First-principles data

| compound | symmetry | method | remark | enthalpy of formation [eV per atom] |
|---|---|---|---|---|
| GaYSr | I4/mmm | DFT (LDA) | doubtful: it includes the strain energy of another functional's geometry | -0.34 |